DFT results

Crystal, Space group, Case, Method, BSE refractive index at 589 nm
CdF6Tl2Zn, P4/mmm, at 3 gigapascals, HSE06+BSE, 1.937
AsIn2O6P, R3m, -, HSE06+BSE, 2.027
Al2BaHfO6, P4/mmm, -, G0W0+BSE, 2.200
Pb2HfSnO6, Fm-3m, -, G0W0+BSE, 2.631